When C₂₁H₁₃ClO in P1̄ is calculated with r2SCAN+rVV10, the average QTAIM charge of C is 0.03 e, the average QTAIM charge of H is 0.06 e, the average QTAIM charge of O is -1.19 e and the average QTAIM charge of Cl is -0.27 e.

We ran r2SCAN on the Mössbauer hyperfine parameters of 99Ru in BMgRu in Cmcm and found that its Ru Mössbauer isomer shift with respect to ruthenium metal is -0.27 mm/s, its Ru quadrupole interaction eQV_zz is -0.36 mm/s, its V_zz at the Ru nucleus is -4.67 ×10²¹ V/m² and its quadrupole asymmetry parameter for ruthenium is 0.06.

We ran r2SCAN on Ac₂Ba₃N₆Pu in C2/m and found that its effective mass of electrons is 0.75 m₀.

When Ag2PbNpBr8 in P-1 is calculated with r2SCAN+rVV10, the 300 K effective density of valence-band states N_V is 3.4e+19 per cm³, the splitting between the top valence band and the next same-spin band is 0.34 eV and the energy separation between the spin-up and spin-down valence-band maxima is 0.13 eV.